DFT results

## splitting of the germanium model compound Ge(GeH$_{3}$)$_{2}$F-GeH$_{3}$ at the Ge-Ge bond by the HF$_{2}$⁻ anion in water, 3 additional explicit H₂O, etchant at 1 mol L⁻¹, associative reaction path
ωB97M-V/C-PCM//B3LYP-D4 results
remark: this method missed its lab check; no saddle was found, so a constrained structure stands in for it
Gibbs energy of the first transition state relative to the separated reactants (Ge-F forms, 25 °C): 49.1 kJ/mol

## F⁻-mediated splitting of GeF$_{3}$-SiH$_{3}$ (SiGe model cluster) at its Ge–Si bond under aqueous conditions, 3 additional explicit H₂O, etchant at 1 mol L⁻¹, associative reaction path
PBE0-D3(BJ)/SMD//B3LYP-D4 results
remark: this method missed its lab check; no saddle was found, so a constrained structure stands in for it; in ωB97M-V/SMD it lies below a neighboring minimum, so is no barrier from that side
Gibbs energy of the first transition state relative to the separated reactants (Ge-F forms, 25 °C): 36.0 kJ/mol

## aqueous scission of the silicon–oxygen bond in SiF$_{3}$-OSi(OH)$_{3}$ (a molecular model for SiO$_{2}$) by H$_{3}$PO$_{4}$ in the presence of H$_{3}$O⁺, microsolvated by 3 additional H2O, c(preassociated etchant) = 1 mol/L, associative path
LC-ωPBE-D3(BJ)/SMD//B3LYP-D4 results
remark: this method missed its lab check; in ωB97M-V/SMD it lies below a neighboring minimum, so is no barrier from that side
Gibbs energy of the first transition state relative to the separated reactants (Si-O forms and H transfer, 25 °C): 21.8 kJ/mol
Gibbs energy of the second transition state relative to the separated reactants (Si-O forms, 25 °C): 34.7 kJ/mol

## aqueous cleavage of the Si-Si bond of SiH-Si under the dimer of a nine-atom cage cut from Si(100) and capped with H (a cluster model of silicon) by HF, adduct-free direct pathway, 1 M etchant, 3 added explicit waters
r2SCAN-D4/SMD//B3LYP-D4 results
remark: this method missed its lab check; no saddle was found, so a constrained structure stands in for it
Gibbs energy of the first transition state relative to the separated reactants (Si-F forms, Si-Si breaks and 2 H transfers, 25 °C): 115.2 kJ/mol

## aqueous-phase scission of the indium–antimony bond in In(OH)$_{2}$(H$_{2}$O)-SbH$_{2}$ (a molecular model for InSb) by the OH⁻ ion, 3 additional explicit water molecules, 1 M etchant, hydrolysis
PBE0-D3(BJ)/SMD//B3LYP-D4 results
remark: this method missed its lab check; no saddle was found, so a constrained structure stands in for it; includes the metal's uptake of water; the metal may hold too few waters
Gibbs energy of the first transition state relative to the separated reactants (In-O forms and In-Sb breaks, 25 °C): 66.9 kJ/mol

## oxidation of Ge(SiH$_{3}$)$_{2}$(OH)–SiH$_{3}$ (SiGe model cluster) at the Ge–Si bond by CH3COOOH(aq), 3 extra explicit H2O, [etchant] = 1 M, multistep oxidation pathway
r2SCAN-D4/SMD//B3LYP-D4 results
remark: this method missed its lab check; the vibrations don't confirm a saddle
Gibbs energy of the first transition state relative to the separated reactants (Si-O forms, 25 °C): 66.7 kJ/mol

## Si–F bond-breaking reaction of Si(SiH$_{3}$)$_{3}$–F, a cluster model for Si following halogen-based etching, with OH⁻(aq), 3 additional explicit H₂O, etchant at 1 mol L⁻¹, associative reaction path
LC-ωPBE-D3(BJ)/SMD//B3LYP-D4 results
remark: this method missed its lab check; in ωB97M-V/SMD it lies below a neighboring minimum, so is no barrier from that side
Gibbs energy of the first transition state relative to the separated reactants (Si-O forms and H transfer, 25 °C): 18.9 kJ/mol

## aqueous reaction in which F⁻ breaks the Ge-Ge bond of the Ge model cluster GeF$_{3}$-GeH$_{3}$, 3 additional explicit H₂O, etchant at 1 mol L⁻¹, associative reaction path
PBE0-D3(BJ)/SMD//B3LYP-D4 results
remark: this method missed its lab check; no saddle was found, so a constrained structure stands in for it; in ωB97M-V/SMD it lies below a neighboring minimum, so is no barrier from that side
Gibbs energy of the first transition state relative to the separated reactants (Ge-F forms, 25 °C): 35.6 kJ/mol

## reaction in which HF$_{2}$⁻, accompanied by NH$_{4}$⁺, splits the Si–N bond of the silicon nitride model fragment SiF$_{3}$-NHSiH$_{3}$ in an aqueous medium, microsolvated by 3 additional H2O, c(preassociated etchant) = 1 mol/L, associative path
PBE0-D3(BJ)/SMD//B3LYP-D4 results
remark: this method missed its lab check; the vibrations don't confirm a saddle
Gibbs energy of the first transition state relative to the separated reactants (Si-F forms, 25 °C): 27.6 kJ/mol

## Si-Ge bond-breaking step in wet etching of SiGe (modeled by the SiH(OH)$_{2}$-GeH$_{3}$ cluster) by liquid water, pure water, 3 explicit water molecules added, via the associative pathway
ωB97M-V/C-PCM//B3LYP-D4 results
remark: this method missed its lab check; in ωB97M-V/SMD it lies below a neighboring minimum, so is no barrier from that side
Gibbs energy of the first transition state relative to the separated reactants (Si-O forms, 25 °C): 54.8 kJ/mol
Gibbs energy of the third transition state relative to the separated reactants (H transfer, 25 °C): 77.3 kJ/mol
Gibbs energy of the fourth transition state relative to the separated reactants (H transfer, 25 °C): 44.0 kJ/mol

## the aqueous cleavage of the Si-P bond of SiH2(OH)-PH2 (a cluster model of phosphorus-doped silicon) by HF2⁻, 3 further explicit waters, etchant at 1 mol/L, associative path
ωB97M-V/C-PCM//B3LYP-D4 results
remark: this method missed its lab check; no saddle was found, so a constrained structure stands in for it
Gibbs energy of the first transition state relative to the separated reactants (Si-F forms, 25 °C): 56.6 kJ/mol

## aqueous Ga-O scission with H$_{2}$O$_{2}$ as the etching species (no O-O cleavage, Ga(OH)$_{2}$(H$_{2}$O)-OGa(OH)$_{2}$(H$_{2}$O) cluster for Ga$_{2}$O$_{3}$), 3 additional explicit H₂O, etchant at 1 mol L⁻¹, path starting with binding of the new group at the metal center
ωB97M-V/C-PCM//B3LYP-D4 results
remark: this method missed its lab check; in ωB97M-V/SMD it lies below a neighboring minimum, so is no barrier from that side; includes the metal's uptake of water; the metal may hold too few waters; forms with a further bridge, which can be much lower, were left out
Gibbs energy of the first transition state relative to the separated reactants (Ga-O forms, 25 °C): 3.8 kJ/mol
Gibbs energy of the second transition state relative to the separated reactants (2 H transfers, 25 °C): 14.0 kJ/mol

## the aqueous cleavage of the Si-O bond of SiF3-OPO(OH)2 (a cluster model of phosphosilicate glass) by F⁻, 3 further explicit waters, etchant at 1 mol/L, associative path
ωB97M-V/C-PCM//B3LYP-D4 results
remark: this method missed its lab check; no saddle was found, so a constrained structure stands in for it
Gibbs energy of the first transition state relative to the separated reactants (Si-O forms, 25 °C): -28.5 kJ/mol

## aqueous cleavage of the Si-N bond of Si(NHSiH3)2F-NHSiH3 (a cluster model of silicon nitride) by H2O2 (keeping its O-O bond), 3 additional explicit H₂O, etchant at 1 mol L⁻¹, associative reaction path
LC-ωPBE-D3(BJ)/SMD//B3LYP-D4 results
remark: this method missed its lab check; in ωB97M-V/SMD it lies below a neighboring minimum, so is no barrier from that side
Gibbs energy of the first transition state relative to the separated reactants (Si-O forms and H transfer, 25 °C): 60.6 kJ/mol
Gibbs energy of the second transition state relative to the separated reactants (H transfer, 25 °C): 61.6 kJ/mol

## F⁻ attack in aqueous solution that breaks the Si–Si bond of SiF$_{2}$-Si on a (100)-type edge of a ten-atom silicon cage passivated with hydrogen, 3 additional explicit H₂O, etchant at 1 mol L⁻¹, associative reaction path
LC-ωPBE-D3(BJ)/SMD//B3LYP-D4 results
remark: this method missed its lab check; no saddle was found, so a constrained structure stands in for it; in ωB97M-V/SMD it lies below a neighboring minimum, so is no barrier from that side
Gibbs energy of the first transition state relative to the separated reactants (Si-F forms, 25 °C): 33.4 kJ/mol

## the aqueous cleavage of the Si-O bond of SiF2-O in the ring SiF2O(SiH2O) (a cluster model of strained SiO2) by water, 3 further explicit waters, in pure water, associative path
ωB97M-V/C-PCM//B3LYP-D4 results
remark: this method missed its lab check; no saddle was found, so a constrained structure stands in for it; in ωB97M-V/SMD it lies below a neighboring minimum, so is no barrier from that side
Gibbs energy of the first transition state relative to the separated reactants (Si-O forms, 25 °C): 25.9 kJ/mol

## aqueous oxidation of the Si-H bond of Si(NH2)3-H (a cluster model of hydrogen-rich nitride or polysilazane) by peracetic acid, 3 extra explicit H2O, [etchant] = 1 M, multistep oxidation pathway
ωB97M-V/SMD//B3LYP-D4 results
remark: this method missed its lab check; the vibrations don't confirm a saddle
Gibbs energy of the first transition state relative to the separated reactants (Si-O forms, 25 °C): 22.7 kJ/mol

## aqueous-phase reaction of H2O with Ge(GeH$_{3}$)(OH)$_{2}$-GeH$_{3}$ (Ge cluster model) that breaks the Ge-Ge bond, pure water, 3 explicit water molecules added, via the associative pathway
ωB97M-V/SMD//B3LYP-D4 results
remark: this method missed its lab check; in ωB97M-V/SMD it lies below a neighboring minimum, so is no barrier from that side
Gibbs energy of the first transition state relative to the separated reactants (Ge-O forms and H transfer, 25 °C): 100.5 kJ/mol
Gibbs energy of the third transition state relative to the separated reactants (2 H transfers, 25 °C): 129.6 kJ/mol

## F⁻-induced rupture of the Ge–Ge bond in the model SiGe cluster GeH(GeH$_{3}$)(SiH$_{3}$)-GeH$_{3}$ in water, adduct-free direct pathway, 1 M etchant, 3 added explicit waters
ωB97M-V/SMD//B3LYP-D4 results
remark: this method missed its lab check; no saddle was found, so a constrained structure stands in for it
Gibbs energy of the first transition state relative to the separated reactants (Ge-F forms and Ge-Ge breaks, 25 °C): 147.5 kJ/mol

## the aqueous cleavage of the Si-O bond of Si(C2H5)(OH)2-OSiH3 (a cluster model of a low-k film or a silane's monolayer) by water, 3 further explicit waters, in pure water, associative path
r2SCAN-D4/SMD//B3LYP-D4 results
remark: this method missed its lab check; in ωB97M-V/SMD it lies below a neighboring minimum, so is no barrier from that side
Gibbs energy of the first transition state relative to the separated reactants (Si-O forms and 2 H transfers, 25 °C): 88.5 kJ/mol
Gibbs energy of the second transition state relative to the separated reactants (Si-O breaks and H transfer, 25 °C): 95.4 kJ/mol

## aqueous cleavage of the Si-O bond of SiH-O at a corner of the cage Si4O6, whose other corners bear H (a cluster model of hydrogen silsesquioxane) by F⁻, 3 additional explicit H₂O, etchant at 1 mol L⁻¹, associative reaction path
LC-ωPBE-D3(BJ)/SMD//B3LYP-D4 results
remark: this method missed its lab check; no saddle was found, so a constrained structure stands in for it; in ωB97M-V/SMD it lies below a neighboring minimum, so is no barrier from that side
Gibbs energy of the first transition state relative to the separated reactants (Si-F forms, 25 °C): 40.6 kJ/mol

## aqueous cleavage of the Si-N bond of Si(OH)3-NHSiH3 (a cluster model of silicon nitride) by H2O2 (keeping its O-O bond), 3 additional explicit H₂O, etchant at 1 mol L⁻¹, associative reaction path
r2SCAN-D4/SMD//B3LYP-D4 results
remark: this method missed its lab check; in ωB97M-V/SMD it lies below a neighboring minimum, so is no barrier from that side
Gibbs energy of the first transition state relative to the separated reactants (Si-O forms and H transfer, 25 °C): 69.7 kJ/mol
Gibbs energy of the second transition state relative to the separated reactants (H transfer, 25 °C): 64.3 kJ/mol

## aqueous cleavage of the P-O bond of [PH(O)2-OCH2CH3]⁻ by OH⁻, 3 additional explicit H₂O, etchant at 1 mol L⁻¹, associative reaction path
DLPNO-CCSD(T)/CBS//B3LYP-D4 plus ωB97M-V/SMD solvation results
remark: this method missed its lab check; in ωB97M-V/SMD it lies below a neighboring minimum, so is no barrier from that side; continuum solvation is poor at so high a charge
Gibbs energy of the first transition state relative to the separated reactants (P-O forms, 25 °C): 122.5 kJ/mol
Gibbs energy of the second transition state relative to the separated reactants (P-O breaks and H transfer, 25 °C): 122.5 kJ/mol

## Ge–S bond oxidation in GeH$_{2}$(OH)-SGeH$_{3}$ (GeS$_{2}$ cluster model) by aqueous Br$_{2}$, 3 extra explicit H2O, [etchant] = 1 M, multistep oxidation pathway
PBE0-D3(BJ)/SMD//B3LYP-D4 results
remark: this method missed its lab check; no saddle was found, so a constrained structure stands in for it; in ωB97M-V/SMD it lies below a neighboring minimum, so is no barrier from that side
Gibbs energy of the first transition state relative to the separated reactants (S-Br forms, 25 °C): 26.5 kJ/mol
Gibbs energy of the fourth transition state relative to the separated reactants (Br-Br breaks, 25 °C): -24.0 kJ/mol

## oxidation by H$_{2}$O$_{2}$ in water of the Si–Ge bond in SiGe under native oxide (modeled as a Si(OSiH$_{3}$)$_{2}$(GeH$_{3}$)-GeH$_{3}$ cluster), 3 extra explicit H2O, [etchant] = 1 M, multistep oxidation pathway
LC-ωPBE-D3(BJ)/SMD//B3LYP-D4 results
remark: this method missed its lab check; in ωB97M-V/SMD it lies below a neighboring minimum, so is no barrier from that side
Gibbs energy of the first transition state relative to the separated reactants (Si-O forms and H transfer, 25 °C): 67.3 kJ/mol

## aqueous H$_{2}$O$_{2}$ oxidation of the Si-C bond in a SiF$_{3}$-CH$_{3}$ cluster representing low-k SiCOH, 3 extra explicit H2O, [etchant] = 1 M, multistep oxidation pathway
LC-ωPBE-D3(BJ)/SMD//B3LYP-D4 results
remark: this method missed its lab check; in ωB97M-V/SMD it lies below a neighboring minimum, so is no barrier from that side
Gibbs energy of the first transition state relative to the separated reactants (Si-O forms and H transfer, 25 °C): 51.1 kJ/mol

## aqueous cleavage of the Si-O bond of SiF-O at a corner of the cage Si4O6, whose other corners bear H (a cluster model of SiO2) by F⁻, 3 additional explicit H₂O, etchant at 1 mol L⁻¹, associative reaction path
ωB97M-V/SMD//B3LYP-D4 results
remark: this method missed its lab check; in ωB97M-V/SMD it lies below a neighboring minimum, so is no barrier from that side
Gibbs energy of the first transition state relative to the separated reactants (Si-F forms, 25 °C): 36.1 kJ/mol

## aqueous-phase scission of the silicon–germanium bond in SiHF$_{2}$-GeH$_{3}$ (a molecular model for SiGe) by the HF$_{2}$⁻ ion, 3 additional explicit H₂O, etchant at 1 mol L⁻¹, associative reaction path
ωB97M-V/C-PCM//B3LYP-D4 results
remark: this method missed its lab check; in ωB97M-V/SMD it lies below a neighboring minimum, so is no barrier from that side
Gibbs energy of the first transition state relative to the separated reactants (Si-F forms, 25 °C): 22.3 kJ/mol
Gibbs energy of the fourth transition state relative to the separated reactants (H transfer, 25 °C): -9.8 kJ/mol

## reaction of OH⁻ with Ge(OSiH$_{3}$)$_{3}$-SiH$_{3}$ in water, breaking the Ge–Si bond (cluster model of native-oxide-covered SiGe), 3 additional explicit H₂O, etchant at 1 mol L⁻¹, associative reaction path
LC-ωPBE-D3(BJ)/SMD//B3LYP-D4 results
remark: this method missed its lab check; in ωB97M-V/SMD it lies below a neighboring minimum, so is no barrier from that side
Gibbs energy of the first transition state relative to the separated reactants (Ge-O forms and H transfer, 25 °C): 40.8 kJ/mol

## the aqueous cleavage of the Ge-Sn bond of Ge(OH)3-SnH3 (a cluster model of GeSn) by water, 3 further explicit waters, in pure water, associative path
LC-ωPBE-D3(BJ)/SMD//B3LYP-D4 results
remark: this method missed its lab check; in ωB97M-V/SMD it lies below a neighboring minimum, so is no barrier from that side
Gibbs energy of the first transition state relative to the separated reactants (Ge-O forms and 2 H transfers, 25 °C): 89.8 kJ/mol

## Ge-H bond cleavage in GeH(SiH$_{3}$)F-H (SiGe cluster model) by aqueous OH⁻, 3 additional explicit H₂O, etchant at 1 mol L⁻¹, associative reaction path
LC-ωPBE-D3(BJ)/SMD//B3LYP-D4 results
remark: this method missed its lab check; no saddle was found, so a constrained structure stands in for it
Gibbs energy of the first transition state relative to the separated reactants (Ge-O forms, 25 °C): 41.3 kJ/mol

## aqueous cleavage of the Si-Si bond of SiH2(OH)-SiH2BH3⁻ (a cluster model of boron-doped silicon) by HF, 3 additional explicit H₂O, etchant at 1 mol L⁻¹, associative reaction path
ωB97M-V/SMD//B3LYP-D4 results
remark: this method missed its lab check; in ωB97M-V/SMD it lies below a neighboring minimum, so is no barrier from that side
Gibbs energy of the first transition state relative to the separated reactants (Si-F forms and 2 H transfers, 25 °C): 70.4 kJ/mol